Simulation summary

* bare W(110), reaction Mo(PhEt)2 → C16H19Mo* + H* (by C-H scission; Mo(PhEt)2 = bis(ethylbenzene)molybdenum) at a full inhibitor layer of acetic acid (bound by AcOH → C2H3O2* + ½ H2; 7.4 per nm²), less one molecule per cell,, 1.48 nm² cell: r2SCAN+rVV10 (remark: not checked against measurements; an unconfirmed saddle) transition-state level, with the zero of energy at the separated reactants 1.38 eV, reaction barrier from the adsorbed state 2.01 eV, change in transition-state energy on inhibition, inhibited minus uninhibited, most favourable site on each surface 5.28 eV
* β-Si₃N₄(0001) surface terminated with 6.0 OH nm⁻² and 6.0 NH nm⁻², reaction Mo(C6H6)2 → Mo(C6H6)* + C6H6, 1.50 nm² cell: rev-vdW-DF2//r2SCAN+rVV10 (remark: r2SCAN+rVV10 missed its lab check on barriers; a lower path may exist; a structure isn't fully relaxed; from a constrained structure, not a true saddle; the slab has a lower form) transition-state level, with the zero of energy at the separated reactants 2.34 eV
* amorphous SiO₂ with 4.1 OH/nm², reaction O-H* + Mo(NMe2)4 → O-Mo(NMe2)3* + HNMe2 (Mo(NMe2)4 = tetrakis(dimethylamido)molybdenum) at a full inhibitor layer of acetic acid (bound by AcOH + OH* → C2H3O2* + H2O; 3.4 per nm²), 1.45 nm² cell: HSE06-D3(BJ)//r2SCAN+rVV10 (remark: not checked against measurements; from a constrained structure, not a true saddle; one patch of a glass that a learned potential made; the slab has a lower form) transition-state level, with the zero of energy at the separated reactants 0.64 eV, reaction barrier from the adsorbed state 1.14 eV
* amorphous Al₂O₃ with 7.2 OH/nm², reaction O-H* + Ru(tmm)(CO)3 → O-Ru(CO)3(tmm·H)* (Ru(tmm)(CO)3 = tricarbonyl(trimethylenemethane)ruthenium) at a full inhibitor layer of butylphosphonic acid (bound by BuPO3H2 + OH* → PC4H10O3* + H2O; 5.4 per nm²), less one molecule per cell,, 1.11 nm² cell: rev-vdW-DF2//r2SCAN+rVV10 (remark: not checked against measurements; from a constrained structure, not a true saddle; one patch of a glass that a learned potential made; the reference layer relaxed to a lower form; the slab has a lower form) transition-state level, with the zero of energy at the separated reactants 7.18 eV, reaction barrier from the adsorbed state 7.72 eV, change in transition-state energy on inhibition, inhibited minus uninhibited, most favourable site on each surface 6.49 eV
* Ru(0001) (clean surface), reaction [C7H5O]* + HfCp(NMe2)3 → NMe2* + [C7H5O]Hf(C5H5)(NMe2)2* (HfCp(NMe2)3 = (cyclopentadienyl)tris(dimethylamido)hafnium) at a full inhibitor layer of benzaldehyde (bound by benzaldehyde → C7H5O* + ½ H2; 2.5 per nm²), less one molecule per cell,, 1.57 nm² cell: rev-vdW-DF2//r2SCAN+rVV10 (remark: not checked against measurements; an unconfirmed saddle) transition-state level, with the zero of energy at the separated reactants 0.43 eV, reaction barrier from the adsorbed state 1.42 eV